Ti2SiGe (space group No. 47), uniaxial [100] strain of +0.8% by r²SCAN → electronic density of states near the Fermi level (within about 0.2 eV) 0.517 states/eV per atom
GeAs2CS5 (space group No. 156) by LDA → electronic density of states near the Fermi level (within about 0.2 eV) 0.449 states/eV per atom
zinc silicon nitride (space group No. 187) by LDA → electronic density of states near the Fermi level (within about 0.2 eV) 0.272 states/eV per atom, average Fermi velocity 5.062 10⁵ m/s
body-centered cubic wolfram by r²SCAN → electronic density of states near the Fermi level (within about 0.2 eV) 0.391 states/eV per atom, average Fermi velocity 8.580 10⁵ m/s, shear modulus (VRH average) 160.1 GPa, VRH-averaged elastic modulus E 411.8 GPa, elastic tensor component C11 551.3 GPa, elastic tensor component C12 205.1 GPa [experimental value: shear modulus 150 GPa (soft), Young's modulus 400 GPa (wire), C11 502 GPa (single crystal, 298 K), C12 206 GPa (single crystal)]
TiSnSe4 (space group P-3m1), +1.5% biaxial strain in the (0001) plane, other dimensions held by PBE+rVV10L (remark: doubtful) → electronic density of states near the Fermi level (within about 0.2 eV) 0.211 states/eV per atom
HfTiCl6 (space group No. 149), at 3 GPa by r²SCAN → electronic density of states near the Fermi level (within about 0.2 eV) 0.688 states/eV per atom, spin polarization P close to the Fermi level 100 %, largest on-site spin moment 1.334 Bohr magnetons
WMo3N4 (space group No. 10) by GGA-PBE → electronic density of states near the Fermi level (within about 0.2 eV) 0.446 states/eV per atom
Nb2CSi (space group Pmmn), on the lattice of Zr2CSi by r²SCAN → electronic density of states near the Fermi level (within about 0.2 eV) 0.501 states/eV per atom
ZrPt3Si3Ge (space group No. 6), +2% isotropic strain within the (001) plane by GGA-PBEsol → electronic density of states near the Fermi level (within about 0.2 eV) 0.392 states/eV per atom, elastic strain energy 7.024 meV/atom, avg. in-plane stress (+ = tension) 3.616 GPa
NbMoN2 (space group No. 164), uniaxial [0001] strain of +3% by LDA → electronic density of states near the Fermi level (within about 0.2 eV) 0.397 states/eV per atom, elastic strain energy 20.05 meV/atom, longitudinal stress in uniaxial tension (+) or compression (−) 21.71 GPa
TiPtS2Se2 (space group No. 156), using the SnPtS2Se2 cell parameters by rev-vdW-DF2 (remark: doubtful) → electronic density of states near the Fermi level (within about 0.2 eV) 0.263 states/eV per atom
In3GaTe3Se (space group No. 71) by r2SCAN+rVV10 → electronic density of states near the Fermi level (within about 0.2 eV) 0.395 states/eV per atom
Li2Ag3 (space group No. 139), +0.8% isotropic strain within the (001) plane by r²SCAN (remark: doubtful: the k-mesh, or the interpolation on it, may be too coarse) → electronic density of states near the Fermi level (within about 0.2 eV) 0.266 states/eV per atom
Ti3IrSi4 (space group No. 6), ε_biax = +1% in the (001) plane, all other strains zero by GGA-PBE → electronic density of states near the Fermi level (within about 0.2 eV) 0.557 states/eV per atom, elastic strain energy 3.401 meV/atom, avg. in-plane stress (+ = tension) 3.616 GPa
ScNbSi2 (space group No. 26), -1% isotropic strain within the (001) plane by GGA-PBE → electronic density of states near the Fermi level (within about 0.2 eV) 0.269 states/eV per atom, elastic strain energy 2.881 meV/atom, avg. in-plane stress (+ = tension) -2.701 GPa
Ag5CuSn2 (space group No. 25), -2% isotropic strain within the (010) plane by GGA-PBE → electronic density of states near the Fermi level (within about 0.2 eV) 0.280 states/eV per atom, avg. in-plane stress (+ = tension) -1.950 GPa